Simulation summary

| compound | space group | system | functional | result |
|---|---|---|---|---|
| AlB5P6 | P-6m2 | - | revPBE+D3(BJ) | computed E_g 0.00 eV |
| AlO6ScY2 | No. 225 | at 20 GPa | MACE-MPA-0 (machine-learned potential) | cell volume per atom 10.5 Å³ per atom |
| Fe11Ni | No. 187 | - | PET-OMat-S (machine-learned potential) | cell volume per atom 10.3 Å³ per atom |
| orthorhombic GeMgN2 | - | biaxial ε_∥ = -2.25%, (001) plane | PBEsol+D3 | cell volume per atom 11.5 Å³ per atom |